First-principles data

At the r²SCAN level, Hf5Ge4 (Pnma) shows an atomic volume of 19 Å3/atom.
According to r2SCAN+rVV10, Zn2P2S6 (P-1) has an atomic volume of 21 Å3/atom.
At the r²SCAN level, CePdGa (#62) shows an atomic volume of 21 Å3/atom.
According to r2SCAN+rVV10, BaAu2BiP (#11) has an atomic volume of 26 Å3/atom.